Computed values

Crystal	Symmetry	System	Theory	Remark	Result
Mg3VRh4	R-3m	Au substituting for Rh (next to 7 Mg, 6 Rh and 1 V), 1 in 16	SevenNet-l3i5 (machine-learned potential)	-	substitution energy 0.10 eV
tetragonal Zr2Pt3NiSi4	P-4m2, no. 115	V_Ni⁰ center, 40-atom simulation cell	WC	doubtful: the average over energy may be far from the value at the Fermi level itself, and can even change the other way	DOS within ~0.4 eV of EF 0.373 states/eV per atom
(10-10)-oriented hexagonal Sc6ZnBi2 surface	P-62m, no. 189	13.5 Å thick	DFT (PBEsol)	-	surface energy per unit area 1.14 J m⁻²
tetragonal La2Rh4AlGe3	P-4m2, no. 115	-	rev-vdW-DF2	-	DOS within ~0.4 eV of EF 0.641 states/eV per atom
(110)-oriented tetragonal B4CO4 surface	I-4, no. 82	8.1 Å thick	MVS	-	computed direct gap Eg,dir 5.659 eV
Sr6GeN2	C2/m	-	HSEsol	-	DOS within ~0.2 eV of EF 0.422 states/eV per atom
trigonal TaW3S7Te	P3m1, no. 156	V_S⁰ center (site 7 of 7), 36-atom simulation cell	DFT-LDA	-	DOS within ~0.4 eV of EF 0.182 states/eV per atom
(001)-oriented orthorhombic Mg5ZnGa6 surface	Immm, no. 71	12.7 Å thick	DFT (PBEsol)	doubtful	DOS within ~0.2 eV of EF 0.364 states/eV per atom